* orthorhombic NaAgCl2 in Amm2: PBE+D4 (remark: doubtful: it includes the strain energy of another functional's geometry) formation energy -1.17 eV/atom
* Cd2SSe in Cm, Cm order with 56% unlike pairs: DFT (r2SCAN) formation energy -0.77 eV/atom
* tetragonal KScNb2O6 in P4/mmm: SevenNet-l3i5 (machine-learned potential) formation energy -2.38 eV/atom
* tetragonal ordered Ba0.5Ca0.5SnO3 in P4mm: DFT (PBE) formation energy -2.13 eV/atom
* Mg2CdSnO4 in P4mm: rev-vdW-DF2 formation energy -1.78 eV/atom
* cubic perovskite CsGeI3: TPSS formation energy -0.93 eV/atom
* Ca2Ge in Fm-3m: DFT-LDA formation energy -0.63 eV/atom
* tetragonal ordered Sc0.5Ga0.5N in P4/mmm: DFT-LDA formation energy -1.24 eV/atom